Ca2YMg3 [P4/mmm]
functional: PET-MAD-S 1.6 (machine-learned potential)
incompressibility: 29 GPa

HfTa3CN3 [Pm-3m]
functional: DFT-LDA
incompressibility: 356 GPa

SrYZn2Ga2 [P-3m1]
functional: PET-OMat-S (machine-learned potential)
incompressibility: 45 GPa

Hg2Be3S5 [R3m]
functional: PET-OMat-S (machine-learned potential)
incompressibility: 67 GPa